TiSiC2 [R3m], +1.6% uniaxial strain along [11-20], other dimensions held
functional: GGA-PBEsol
directional harmonic mean hole mass ⟨1/m_h*⟩⁻¹: 1.358 mₑ
strain energy: 3.134 meV atom⁻¹
tension-positive uniaxial stress: 5.337 GPa

lead zirconium hafnium oxide (Pb2ZrHfO6) [R3m], +1.6% uniaxial strain along [0001], other dimensions held
functional: GLLB-SC
directional harmonic mean hole mass ⟨1/m_h*⟩⁻¹: 1.063 mₑ

WMoS4 [R3m], +2.25% biaxial strain in the (0001) plane
functional: PBE+D3(BJ)
directional harmonic mean hole mass ⟨1/m_h*⟩⁻¹: 0.573 mₑ
strain energy: 14.88 meV atom⁻¹
mean in-plane stress σ_∥ (positive = tensile): 6.099 GPa

tungsten molybdenum telluride (WMoTe4) [P-6m2], +1.5% biaxial strain in the (0001) plane
functional: LDA+SOC
directional harmonic mean hole mass ⟨1/m_h*⟩⁻¹: 0.364 mₑ

gallium aluminum phosphide (GaAl4P5) [Imm2], +0.5% uniaxial strain along [010]
functional: PBE+D3(BJ)
directional harmonic mean hole mass ⟨1/m_h*⟩⁻¹: 0.323 mₑ

hafnium titanate [Pmn21], +3% uniaxial strain along [010], other dimensions held
functional: GGA-PBEsol
remark: doubtful
directional harmonic mean hole mass ⟨1/m_h*⟩⁻¹: 3.810 mₑ

Sn3S4Se2, sheet
functional: GGA-PBE
directional harmonic mean hole mass ⟨1/m_h*⟩⁻¹: 0.481 mₑ

PAsO4 [Pnma], -2% biaxial strain in the (100) plane
functional: rev-vdW-DF2
remark: doubtful
directional harmonic mean hole mass ⟨1/m_h*⟩⁻¹: 4.262 mₑ

InScO3 [R32]
functional: LDA
remark: doubtful
directional harmonic mean hole mass ⟨1/m_h*⟩⁻¹: 1.367 mₑ

indium gallium aluminum arsenide (InGa2Al3As6) [Pm]
functional: LDA
directional harmonic mean hole mass ⟨1/m_h*⟩⁻¹: 0.141 mₑ

bismuth sulfide, sheet
functional: GGA-PBEsol
directional harmonic mean hole mass ⟨1/m_h*⟩⁻¹: 0.570 mₑ

calcium cobalt sulfide (CaCo2S4) [Fd-3m]
functional: r²SCAN
directional harmonic mean hole mass ⟨1/m_h*⟩⁻¹: 2.014 mₑ

SbNi2AlO6 [R3]
functional: LDA
remark: doubtful
directional harmonic mean hole mass ⟨1/m_h*⟩⁻¹: 5.324 mₑ

rhombohedral AlBiO3, +1.2% uniaxial strain along [0001]
functional: GGA-PBEsol
remark: doubtful
directional harmonic mean hole mass ⟨1/m_h*⟩⁻¹: 1.850 mₑ

CdSnO3 [R32], -1.6% biaxial strain in the (11-20) plane
functional: GGA-PBEsol
remark: doubtful
directional harmonic mean hole mass ⟨1/m_h*⟩⁻¹: 1.604 mₑ

Hg2BaSi2Se7 [Pc], +3% biaxial strain in the (001) plane
functional: GGA-PBE
directional harmonic mean hole mass ⟨1/m_h*⟩⁻¹: 1.077 mₑ